4H-SiC:V (P63mc, 1.56% of Si sites, [V] = 7.6×10²⁰ cm⁻³) (periodic supercell, dopant charge state q = 0, k site next to 4 C, undoped r2SCAN cell parameters, site point group Cs, SOC not included) was studied in LAK on r2SCAN geometries (remark: not checked against measurements; another form is close in energy, and other methods may prefer it), where its theoretical mean energy of the second-lowest majority-spin impurity band in the gap above the valence band edge equals 2.02 eV, its theoretical bottom of the second-lowest majority-spin impurity band in the gap above the valence band edge equals 1.98 eV, its theoretical E_top of the second-lowest majority-spin gap impurity band, referenced to EV equals 2.05 eV, its filled fraction of the second-lowest in-gap impurity band (majority spin) equals 0.0 %, its fraction on the vanadium atom of the second-lowest majority-spin impurity band in the gap equals 86 % and its contribution of the neighbors of V to the second-lowest majority-spin impurity band in the gap equals 3 %.